DFT results

second intermediate in the aqueous cleavage of the Ta-N bond of TaO(OH)2-NHTaO(OH)2 (a cluster model of the oxidised surface of a nitride of Ta) by H3PO4, 3 further explicit waters, etchant at 1 mol/L, a path on which the metal first binds the new group; at this point: with the bond whole and a new group other than water on the metal; ωB97M-V/SMD//B3LYP-D4; Ta–N(leaving group) Wiberg bond index: 0.43; intrinsic atomic orbital partial charge on the central tantalum atom: 1.98 e; IAO charge on the leaving N: -0.97 e